Computed values

SiMe3(OMe) adsorbed on bare Cu(111), associative (non-dissociative) adsorption at 1.14 nm⁻² by r2SCAN+rVV10 => shortest O-Cu bond length between adsorbate and surface 2.38 Å, maximum change in Si–O bond length upon adsorption 0.032 Å, maximum change in C–O bond length upon adsorption 0.016 Å